H_i near the amorphous-SiO₂/β-Ga₂O₃(-201) heterointerface, 5.2 Å into the β-Ga2O3 from interface 2, bonded to 1 O at charge +1, bonded to 2 Ga at charge -1
functional: HSE
remark: one site in one model; one charge is only metastable; the H stays a proton, with its electrons on the stack's own atoms; its depth differs with its charge; this method missed its lab check; includes rebonding
vertical level above valence band of β-Ga2O3 (charge 0 to +1): 3.22 eV
E_relax after vertical transition (0 → +1): 1.48 eV
ΔQ (+1/0): 5.1 amu^½ Å